Calculated properties

## YIrC (space group P42/mmc)
DFT (r2SCAN) results
mean Y Bader volume: 13.9 Å³
mean Ir Bader volume: 23.6 Å³
mean C Bader volume: 12.1 Å³

## V2Mo2C3 (space group C2/m)
DFT (r2SCAN) results
mean V Bader volume: 8.4 Å³
mean Mo Bader volume: 13.7 Å³
mean C Bader volume: 9.9 Å³